DFT results

With DFT-PBE, we obtain for HgSTe4 in #59 (remark: doubtful) a D(E) averaged from about 0.4 eV below to about 0.4 eV above EF of 0.532 states/eV per atom.
With DFT (r2SCAN), we obtain for WMoAl10 in P312 a D(E) averaged from about 0.4 eV below to about 0.4 eV above EF of 0.171 states/eV per atom.
With DFT-PBEsol, we obtain for the manganese silicide Mn5Si3 in #193 (-3% biaxial strain in the (0001) plane) a D(E) averaged from about 0.4 eV below to about 0.4 eV above EF of 1.168 states/eV per atom, an elastic strain energy of 34.56 meV atom⁻¹ and a mean in-plane normal stress in the tension-positive convention of -16.87 GPa.
With DFT (r2SCAN), we obtain for GeBiSbTe4 in C2/m (remark: doubtful: the average over energy may be far from the value at the Fermi level itself, and can even change the other way) a D(E) averaged from about 0.4 eV below to about 0.4 eV above EF of 0.404 states/eV per atom.
With PW91, we obtain for CrMn2GaN in Pmm2 (remark: doubtful) a D(E) averaged from about 0.4 eV below to about 0.4 eV above EF of 0.938 states/eV per atom, a spin polarization near EF of 0.53 % and a largest local magnetic moment (spin contribution) of 1.172 μ_B.
Calculations on Mo3ReS8 in P-6m2 (at 1 GPa) with GFN1-xTB (tight binding) (remark: doubtful: it relaxed to a cell whose proportions differ from the given one's by over 8%) yield a D(E) averaged from about 0.4 eV below to about 0.4 eV above EF of 0.205 states/eV per atom.
With DFT (r2SCAN), we obtain for intermetallic La5Pb3 in #193 a D(E) averaged from about 0.4 eV below to about 0.4 eV above EF of 0.871 states/eV per atom.
With DFT-PBE, we obtain for ordered Nb0.75Ta0.25O2 in #21 (remark: doubtful: the average over energy may be far from the value at the Fermi level itself, and can even change the other way) a D(E) averaged from about 0.4 eV below to about 0.4 eV above EF of 0.212 states/eV per atom.